We ran PET-OMat-S (machine-learned potential) on Ca4 Pd1 in Pm-3m and found that its formation energy is -0.3 eV/atom.

We ran PET-OMAD-S (machine-learned potential) on half-Heusler TaPtGa and found that its longitudinal speed of sound in a polycrystal is 4.439 km/s, its transverse speed of sound in a polycrystal is 2.196 km/s and its elastic Debye temperature is 280.2 K.